## gas-phase adduct of WO2(CH3O)Cl with CH3OH preceding protonolysis to WO2(CH3O)2 and HCl, S = 0
ωB97X-D3(BJ) results
H-Cl internuclear distance for the bond formed in going from reactants to products: 2.62 Å
Mayer bond order of the H–Cl bond formed in the reaction: 0.00

## the transition state of the gas-phase protolysis GeCl4 + (CH3)3CNH2 → GeCl3NHC(CH3)3 + HCl, singlet path
ωB97X-D3(BJ) results
r(H–Cl) for the bond being formed: 1.74 Å
Mayer's bond order for the nascent hydrogen-chlorine bond: 0.42

## the reactant complex of the gas-phase protolysis W(OH)2Cl4 + H2O → W(OH)3Cl3 + HCl, singlet
ωB97X-D3(BJ) results
H-Cl internuclear distance for the bond formed in going from reactants to products: 2.61 Å
Mayer bond order of the H–Cl bond formed in the reaction: 0.04